| crystal | symmetry | system | theory | remark | formation enthalpy [eV] |
|---|---|---|---|---|---|
| Co2AlGe | P4/mmm | neutral Al vacancy, 32-atom cell, from the pure elements | r²SCAN | - | 1.66 |
| Ge<sub>2</sub>Mo<sub>2</sub>Ru<sub>3</sub>Si<sub>3</sub> | P2/m, monoclinic | neutral Ge monovacancy (VGe), vs. pure elements, 30 atoms/cell | HSE | doubtful: it includes the strain energy of another functional's geometry | 0.76 |
| MgSc2RuC | P4/mmm | neutral Mg vacancy, 30-atom cell, from the pure elements | GAM | doubtful: it includes the strain energy of another functional's geometry | 2.13 |
| MgZr3Pt2PdIn2 | Cm | neutral Zr interstitial, 27-atom cell, from the pure elements | r²SCAN | - | 3.54 |
| C<sub>4</sub>NZr<sub>5</sub> | Immm, orthorhombic | neutral Zr monovacancy (VZr) (site 3 of 3), vs. pure elements, 30 atoms/cell | PET-MAD-S 1.6 (machine-learned potential) | - | 7.35 |
| Hf3Zr3IrSb2 | P31m | neutral Zr-on-Hf antisite, 27-atom cell, from the pure elements | r2SCAN+SOC | doubtful: it includes the strain energy of another functional's geometry | -0.06 |
| Ge5C | P-3m1 | neutral Ge interstitial, 36-atom cell, Ge-rich | DFT-LDA | doubtful: it includes the strain energy of another functional's geometry | 0.47 |
| ZrSnPt2S8 | P3m1 | neutral S vacancy (site 5 of 8), 36-atom cell, from the pure elements | rev-vdW-DF2 | - | 2.08 |
| CoCrFeO4 | Imma | neutral O vacancy (next to 1 Co, 2 Cr and 1 Fe), 28-atom cell, from the pure elements | GGA-PBEsol | not the ground state; doubtful | 4.20 |
| CoPd<sub>8</sub> | I4/mmm, tetragonal | neutral Pd monovacancy (VPd) (next to 1 Co and 11 Pd), in the palladium-rich limit, using a cell of 27 atoms | r2SCAN+rVV10 | doubtful: it includes the strain energy of another functional's geometry | 1.77 |
| Al<sub>3</sub>NiRh<sub>2</sub> | P-3m1, trigonal | neutral Al monovacancy (VAl) (8-fold site), vs. pure elements, 36 atoms/cell | GGA-PBEsol | - | 2.43 |
| FeMgP<sub>2</sub>Ru | I-4m2, tetragonal | neutral Ru monovacancy (VRu), vs. pure elements, 25 atoms/cell | OFR2 | - | 1.07 |